Q: What does rSCAN give for orthorhombic perovskite barium titanate?
A: The relative energy vs. the P4mm polymorph is -0.46 meV atom⁻¹.